First-principles data

We ran PBEsol+D3 on the (110) tetragonal Ga2GeS surface (space group I-42d, No. 122) (15.8 Å film) and found that its valence band maximum below the vacuum level is 4.85 eV.
When the (001) cubic cadmium monoxide surface (space group Fm-3m, No. 225) (21.2 Å film) is calculated with HSE06 (remark: doubtful: this k-mesh is coarse for a metal), the valence band maximum below the vacuum level is 5.53 eV.
When the (001) orthorhombic tin sesquiselenide surface (space group Pnma, No. 62) (21.4 Å film) is calculated with PBEsol, the valence band maximum below the vacuum level is 4.96 eV.
When the (11-20) trigonal Ce2N2Se surface (space group P-3m1, No. 164) (7.8 Å film) is calculated with HSE06, the valence band maximum below the vacuum level is 4.80 eV.
When a sheet of monoclinic Bi2ScSbSe6 (space group Cm, No. 8) (2 layers) is calculated with r²SCAN+D3(BJ) (remark: doubtful), the valence band maximum below the vacuum level is 5.89 eV.
We ran TASK on a sheet of Zr3Se4Te2 and found that its valence band maximum below the vacuum level is 5.28 eV.
We ran HSE06 on the (010) monoclinic Hf2N2O surface (space group P2_1/m, No. 11) (5.1 Å film) and found that its valence band maximum below the vacuum level is 4.58 eV.
When the (110) monoclinic Ba4GeBr4 surface (space group C2/m, No. 12) (13.5 Å film) is calculated with HSE06, the valence band maximum below the vacuum level is 2.97 eV.
We ran r2SCAN on a (11-20) film of RbBS2 (about 8 Å thick, with Na for the outermost Rb) and found that its valence band maximum below the vacuum level is 5.21 eV.
When the (110) orthorhombic ordered Ba0.5Ca1.5Ge surface (space group Pmc2_1, No. 26) (4.3 Å film) is calculated with r2SCAN, the valence band maximum below the vacuum level is 2.07 eV.
When a sheet of CaMgP2Se6 (space group R3) (1 layer) is calculated with MGGAC, the valence band maximum below the vacuum level is 6.93 eV.
When the (110) monoclinic ZrZn2F8 surface (space group C2/m, No. 12) (11.2 Å film) is calculated with HSE06, the valence band maximum below the vacuum level is 10.17 eV.
When the (100) surface of CsNa2H3 (space group Immm) (8.2 Å film) is calculated with HSE06, the valence band maximum below the vacuum level is 4.53 eV.
When the (101) surface of Ruddlesden-Popper Sr3Fe2O6 (space group I4/mmm) (7.5 Å film) is calculated with HSE06 (remark: not the ground state; doubtful: this k-mesh is coarse for a metal), the valence band maximum below the vacuum level is 4.63 eV.
When the (11-20) surface of KCrOsO6 (space group P312) (5.1 Å film) is calculated with r2SCAN (remark: not the ground state), the valence band maximum below the vacuum level is 6.00 eV.
When the (100) tetragonal NbHfAlO6 surface (space group P4_2nm, No. 102) (9.3 Å film) is calculated with rMS-RPBEl, the valence band maximum below the vacuum level is 7.51 eV.
When the (010) orthorhombic YGe2NbO6 surface (space group Amm2, No. 38) (9.3 Å film) is calculated with SOGGA, the valence band maximum below the vacuum level is 6.14 eV.
When a sheet of monoclinic MoZrSe4 (space group Cm, No. 8) (2 layers) is calculated with optPBE-vdW (remark: doubtful), the valence band maximum below the vacuum level is 5.96 eV.
When the (010) monoclinic PdPtBa2 surface (space group P2_1/m, No. 11) (6.9 Å film) is calculated with r2SCAN, the valence band maximum below the vacuum level is 2.65 eV.
When the (100) orthorhombic GaIn2As3 surface (space group Cmc2_1, No. 36) (12.3 Å film) is calculated with HSE06, the valence band maximum below the vacuum level is 5.32 eV.
We ran LDA on the (110) orthorhombic CdZn2S3 surface (space group Cmc2_1, No. 36) (5.8 Å film) and found that its valence band maximum below the vacuum level is 6.16 eV.
When the (100) surface of KNOF2 (space group Pnma) (6.9 Å film) is calculated with r2SCAN, the valence band maximum below the vacuum level is 6.84 eV.
When the (010) monoclinic ordered Mg0.4Cd0.4Zn0.2S surface (space group Cm, No. 8) (8.0 Å film) is calculated with r2SCAN, the valence band maximum below the vacuum level is 6.50 eV.
When the (010) surface of In2AlAs2Sb (space group Cm) (6.5 Å film) is calculated with LDA, the valence band maximum below the vacuum level is 5.07 eV.